Simulation summary

Q: What does r²SCAN+SOC give for Ba1 Ga2 Mg5 (space group Immm)?
A: The density of electronic states g(E) within roughly 0.2 eV on either side of the Fermi level is 0.391 states/eV per atom.

Task: estimate the DFT-PBEsol result for a neutral Ru-on-Ir antisite in Ru3Ir2Cu2Al3 (space group P-1) (30-atom cell, from the pure elements).
Answer: energy of formation 0.60 eV

Q: What does WC+SOC give for the (0001) face of NbGe2 (niobium digermanide) (space group P6_422) (t_film = 13.5 Å)?
A: The density of electronic states g(E) within roughly 0.2 eV on either side of the Fermi level is 0.671 states/eV per atom.

Q: What does r²SCAN+rVV10 give for C4 Fe1 Mn3 (space group Pmm2)?
A: The volume is 9.9 Å^3/atom.

Q: What does DFT (LDA) give for TaMo3Se8 (space group Pm) (remark: doubtful: the average over energy may be far from the value at the Fermi level itself, and can even change the other way)?
A: The density of electronic states g(E) within roughly 0.4 eV on either side of the Fermi level is 0.342 states/eV per atom.

Task: estimate the PET-OMat-S (machine-learned potential) result for the (11-20) surface of Hf4AlC2Te (space group P-6m2) (6.7 Å film).
Answer: specific surface energy 1.68 J m-2

Task: estimate the vdW-DF3-opt1 result for In2 La1 Sn1 (space group P4/mmm).
Answer: density of electronic states g(E) within roughly 0.4 eV on either side of the Fermi level 0.532 states/eV per atom

Q: What does PBEsol+U+D3(BJ) give for a (11-20)-oriented film of Gd1 P1 Pt1 (thickness ≈ 10 Å, La substituted for the outermost Gd)?
A: The density of electronic states g(E) within roughly 0.2 eV on either side of the Fermi level is 0.369 states/eV per atom, the spin polarisation near the Fermi level is -2.52 % and the maximum local spin moment is 7.103 Bohr magnetons.